Simulation summary

Compound, System, Theory, Remark, Quadrupole coupling C_Q of ¹⁷O [MHz]
amorphous InGaZnO4 of low density (5.53 g/cm³), "O atom (bonded to 2 In, 1 Ga and 2 Zn; to 1 In, 1 Ga and 2 Zn without the defect; 2.51 Å from the defect) at an O vacancy holding one H (charge -1; as H on metal; the missing O was bonded to 3 In and 1 Ga; nearest metals Ga at 2.0 Å, In at 2.2 Å, In at 2.3 Å, In at 2.7 Å and In at 3.0 Å)", HSE06 on r2SCAN geometries, "such values missed their lab check; a learned potential made the glass; metals trap two of the electrons, and in HSE06 such forms are almost never as stable as charge +1", -0.95